- orthorhombic Rb2BaMgBi2 [Pmc21, No. 26]: r2SCAN+rVV10 Vzz(Ba) 5.39 ×10²¹ V/m², Ba quadrupolar asymmetry parameter ηQ 0.01, Ba NQCC (absolute value) 30.8 MHz, maximum barium nuclear quadrupole resonance (NQR) frequency 15.4 MHz, Vzz(Mg) -0.69 ×10²¹ V/m², Mg quadrupolar asymmetry parameter ηQ 0.57
- FrY(CO3)2 [C2/c]: r2SCAN 4d-projected electron count per Y site in the occupied bands 1.1, DOS-weighted average of E − E_VBM over occupied Y 4d states -3.94 eV, 2p-projected electron count per C site in the occupied bands 1.4, DOS-weighted average of E − E_VBM over occupied C 2p states -6.05 eV, 2p-projected electron count per O site in the occupied bands 4.8, DOS-weighted average of E − E_VBM over occupied O 2p states -3.04 eV
- orthorhombic KBeF3 [P212121, No. 19]: HSE06 computed E_gap 9.40 eV
- Pd5Pt5Cu2 [C2/m]: r2SCAN ħω_p (intraband, unscreened) 4.68 eV, minimum Drude plasma frequency over polarization directions 4.08 eV, plasmonic quality factor −ε1/ε2 at 633 nm 0.89, opaque-surface solar absorptance α_sol 24 %, visible light transmission (VLT) through a 10 nm film 20 %, width of the hyperbolic region 0.00 eV
- orthorhombic AgNbO3 [Pbcm, No. 57]: r2SCAN minimum Nb–O interatomic distance 1.87 Å, minimum Ag–O interatomic distance 2.41 Å
- rhombohedral ScCl [R-3m, No. 166]: r2SCAN+rVV10 slope of ln(magnetic moment) vs. ln(volume) -0.15, bulk modulus 30.3 GPa
- hexagonal Rb2Zn2AsP [P-6m2, No. 187]: r2SCAN+rVV10 formation energy from the elements -0.55 eV atom⁻¹
- rhombohedral Y2Hf3Zn2 [R3m, No. 160]: r2SCAN ρλ along the worst axis 52.6 ×10⁻¹⁶ Ω m²
- tetragonal CsV4Se8O24Cl [I4, No. 79]: r2SCAN+U computed E_gap 1.76 eV
- tetragonal TiPd9Te2 [P4/mmm, No. 123]: r2SCAN real part of the dielectric constant at a wavelength of 633 nm -2.8, dielectric loss factor ε″ at 633 nm wavelength 29
- monoclinic C15H13N5O2 [Pc, No. 7]: r2SCAN+rVV10 electron density-of-states effective mass 5.0 m_0, effective density of states in the conduction band at 300 K 2.8e+20 per cm³, ΔE to next CB 0.00 eV, effective mass of a hole (m*h) 4.7 m_0, valence-band density-of-states effective mass 6.0 m_0, 300 K effective density of valence-band states NV 3.7e+20 per cm³
- monoclinic La6Pd2O [P21/c, No. 14]: r2SCAN 5d-projected electron count per La site in the occupied bands 2.1, mean energy of the filled lanthanum 5d states measured from the Fermi level -1.44 eV, 4f-projected electron count per La site in the occupied bands 0.1, mean energy of the filled lanthanum 4f states measured from the Fermi level -1.80 eV, 4d-projected electron count per Pd site in the occupied bands 9.1, mean energy of the filled palladium 4d states measured from the Fermi level -3.55 eV
- Ca2NiZn [P21/m]: r2SCAN optical reflectivity R at 450 nm 56 %, optical reflectivity R at 550 nm 61 %, optical reflectivity R at 633 nm 59 %, optical reflectivity R at 650 nm 58 %
- orthorhombic TiIn [Pnma, No. 62]: r2SCAN net spin moment 0.00 μ_B/atom
- Ti3Ni5P4 [Pm]: r2SCAN (remark: metallic, and in good metals electrons carry most of the heat) ratio of bulk modulus to shear modulus 2.28, longitudinal wave velocity 7.00 km s⁻¹, sound velocity vT (shear mode) 3.68 km s⁻¹, average acoustic velocity 4.12 km s⁻¹, characteristic Debye temperature Θ 536 K, minimum lattice thermal conductivity κ_min 1.5 W/m-K
- orthorhombic Ce2GaAl5 [Amm2, No. 38]: r2SCAN net spin moment 0.00 μ_B/atom